With GFN1-xTB (tight binding), we obtain for Ga5AlAs6 (space group P3m1, No. 156) an elastic stiffness coefficient c44 of 26.01 GPa, a Hill-averaged Poisson ratio of 0.261, an estimated Vickers hardness (empirical correlation) of 4.007 GPa, a speed of sound (longitudinal, polycrystalline) of 4.123 km s⁻¹, a polycrystalline transverse sound velocity of 2.345 km s⁻¹ and a θD from the mean sound velocity of 270.3 K.
With PBE, we obtain for ordered CdSe0.8Te0.2 (space group I-4m2, No. 119) a reciprocal of the direction-averaged inverse hole effective mass of 0.147 m_0.
With PBE, we obtain for TaVO5 (space group P2_1/m, No. 11) a shortest V–neighbor distance in the first coordination shell of 1.604 Å and a maximum first-shell bond length around vanadium of 2.014 Å.
With LDA, we obtain for copper(II) chloride (space group Fm-3m, No. 225) a near-Fermi-level density of states (DOS, window half-width ≈ 0.2 eV) of 1.500 states/eV per atom and an average Fermi velocity of 1.814 10⁵ m/s.
With r2SCAN, we obtain for MgMn4O8 (space group R-3m, No. 166) (spins ferromagnetic) a calculated E_gap of 0.0 eV.
With HSE06, we obtain for CdMn2Te3 (space group P3m1, No. 156) (+2% uniaxial strain along [0001]) a net spin moment of 0.0 μB per atom.
Calculations on CdZnGa4O8 (space group F-43m, No. 216) (on the lattice of CdZnAl4O8) with PBE0 yield a calculated smallest valence-to-conduction band gap at the same k-point of 5.064 eV.
Calculations on rutile-type silica with PBE yield an energy difference ΔE with respect to the Ima2 phase of 193.3 meV atom⁻¹.
With LDA, we obtain for ordered W0.25Mo0.75Se2 (space group P-6m2, No. 187) a calculated E_gap of 0.8 eV.
With r2SCAN, we obtain for rock-salt yttrium antimonide (space group Fm-3m, No. 225) a Hill-averaged Poisson ratio of 0.241, a speed of sound (longitudinal, polycrystalline) of 4.471 km s⁻¹, a polycrystalline transverse sound velocity of 2.611 km s⁻¹ and a θD from the mean sound velocity of 277.6 K.
With HSE06, we obtain for orthorhombic perovskite barium titanate (-2.4% biaxial strain in the (001) plane) a calculated E_gap of 3.5 eV. In experiments on unstrained BaTiO3 (tetragonal, P4mm), the band gap is 3.2 eV (approximate).
Calculations on ordered MoSe1.5Te0.5 (space group P3m1, No. 156) (-0.5% biaxial strain in the (0001) plane) with r2SCAN yield an effective mass of electrons of 0.51 m_0.